{"formula": "cristobalite-like germanium diselenide", "sg": "I-42d", "case": "nickel at an interstitial site", "xc": "r2SCAN+rVV10", "Q_Bader(Ni), q = +2 [e]": 0.70, "Q_Bader(Ni), q = +1 [e]": 0.48, "Q_Bader(Ni), q = 0 [e]": 0.27, "Q_Bader(Ni), q = -1 [e]": 0.28}
{"formula": "monoclinic arsenic telluride", "case": "nickel at an interstitial site", "xc": "r2SCAN+rVV10", "Q_Bader(Ni), q = +2 [e]": 0.10, "Q_Bader(Ni), q = 0 [e]": 0.04}